Sc10Ga3Sb3 (space group P-62m, no. 189), neutral V(Sc) (next to 3 Ga, 3 Sb and 8 Sc), 32-atom cell / DFT-r2SCAN / mean outward displacement of first-shell atoms from the defect site: -0.028 Å / maximum atomic displacement in the host lattice: 0.251 Å
lithium zinc orthogermanate (space group Pmn21, no. 31), neutral V(Ge), 32-atom cell / DFT-r2SCAN / mean outward displacement of first-shell atoms from the defect site: 0.327 Å / maximum atomic displacement in the host lattice: 0.371 Å
Ti4GaC2 (space group Cmcm, no. 63), neutral V(Ga), 42-atom cell / DFT-r2SCAN / mean outward displacement of first-shell atoms from the defect site: -0.064 Å / maximum atomic displacement in the host lattice: 0.111 Å
Sc3PdAg3O8 (space group C2/m, no. 12), neutral V(Ag) (site 2 of 2), 30-atom cell / DFT-r2SCAN / mean outward displacement of first-shell atoms from the defect site: 0.062 Å / maximum atomic displacement in the host lattice: 0.281 Å
Eu3B2O6 (space group R-3c, no. 167), neutral V(Eu), 44-atom cell / DFT-PBEsol / mean outward displacement of first-shell atoms from the defect site: 0.177 Å / maximum atomic displacement in the host lattice: 0.396 Å
HfPt4S2Se8 (space group P-3m1), neutral S vacancy, 45-atom cell / r²SCAN+D3(BJ) / mean outward displacement of first-shell atoms from the defect site: 0.035 Å / maximum atomic displacement in the host lattice: 0.131 Å
LaScPd6 (space group P4/mmm, no. 123), neutral Sc(La), 32-atom cell / DFT-r2SCAN / mean outward displacement of first-shell atoms from the defect site: -0.085 Å / maximum atomic displacement in the host lattice: 0.103 Å
CsRbAgSb (space group P21/m, no. 11), neutral V(Sb), 32-atom cell / DFT-r2SCAN / mean outward displacement of first-shell atoms from the defect site: -0.115 Å / maximum atomic displacement in the host lattice: 0.409 Å
PdAl3 (space group Pnma, no. 62), neutral V(Pd), 32-atom cell / DFT-r2SCAN / mean outward displacement of first-shell atoms from the defect site: -0.104 Å / maximum atomic displacement in the host lattice: 0.175 Å
Au6AgSn (space group P-6m2, no. 187), neutral V(Au) (site 2 of 2), 24-atom cell / DFT-r2SCAN / mean outward displacement of first-shell atoms from the defect site: -0.055 Å / maximum atomic displacement in the host lattice: 0.199 Å
Pd9Al2Bi (space group P4/mmm, no. 123), neutral Pd(Al), 48-atom cell / DFT-r2SCAN / mean outward displacement of first-shell atoms from the defect site: 0.039 Å / maximum atomic displacement in the host lattice: 0.208 Å
SnGe4SiN8 (space group F-43m, no. 216), neutral Sn(Ge), 28-atom cell / DFT-r2SCAN / mean outward displacement of first-shell atoms from the defect site: 0.101 Å / maximum atomic displacement in the host lattice: 0.121 Å
CdSn3O4 (space group P21/m, no. 11), neutral Sn(Cd), 32-atom cell / r²SCAN+rVV10 / mean outward displacement of first-shell atoms from the defect site: -0.112 Å / maximum atomic displacement in the host lattice: 0.250 Å
Cd4Zn3SeTe6 (space group R3m, no. 160), neutral V(Cd) (site 1 of 4), 42-atom cell / DFT-r2SCAN / mean outward displacement of first-shell atoms from the defect site: -0.278 Å / maximum atomic displacement in the host lattice: 0.303 Å
In3Ga3As4Sb2 (space group Pmm2), neutral Sb-on-Ga antisite (site 1 of 3), 24-atom cell / DFT-r2SCAN / mean outward displacement of first-shell atoms from the defect site: 0.240 Å / maximum atomic displacement in the host lattice: 0.248 Å
SrBi2ZrO6 (space group R3), neutral Zr vacancy, 40-atom cell / DFT-HSE06 / mean outward displacement of first-shell atoms from the defect site: 0.531 Å / maximum atomic displacement in the host lattice: 0.887 Å
SrAlVO5 (space group C2/c, no. 15), neutral v(O) (3-fold site), 32-atom cell / DFT-HSE06 / mean outward displacement of first-shell atoms from the defect site: 0.481 Å / maximum atomic displacement in the host lattice: 0.558 Å
ordered CoAs0.25Sb0.75 (space group Pmm2, no. 25), neutral Co(Sb) (site 2 of 3), 32-atom cell / DFT-PBEsol / mean outward displacement of first-shell atoms from the defect site: -0.062 Å / maximum atomic displacement in the host lattice: 0.086 Å
CrMn2Co (space group P4/mmm), neutral Mn-on-Cr antisite, 32-atom cell / DFT-r2SCAN (remark: doubtful) / mean outward displacement of first-shell atoms from the defect site: 0.045 Å / maximum atomic displacement in the host lattice: 0.046 Å
Mg3Sc4Al (space group P4/mmm), neutral Mg vacancy (14-fold site), 32-atom cell / DFT-r2SCAN / mean outward displacement of first-shell atoms from the defect site: -0.067 Å / maximum atomic displacement in the host lattice: 0.155 Å
Ta6PtSn (space group Pm-3, no. 200), neutral V(Pt), 32-atom cell / DFT-r2SCAN / mean outward displacement of first-shell atoms from the defect site: -0.054 Å / maximum atomic displacement in the host lattice: 0.072 Å
CaP2O4H4 (space group C2/c, no. 15), neutral V(P), 44-atom cell / r²SCAN+D3(BJ) / mean outward displacement of first-shell atoms from the defect site: -0.728 Å / maximum atomic displacement in the host lattice: 2.026 Å
Ti6NbMoC4 (space group R3m, no. 160), neutral V(Ti) (site 1 of 2), 24-atom cell / DFT-r2SCAN / mean outward displacement of first-shell atoms from the defect site: 0.044 Å / maximum atomic displacement in the host lattice: 0.096 Å
V4ZnC2S (space group P-6m2, no. 187), neutral C(S), 32-atom cell / DFT-r2SCAN / mean outward displacement of first-shell atoms from the defect site: -0.168 Å / maximum atomic displacement in the host lattice: 0.168 Å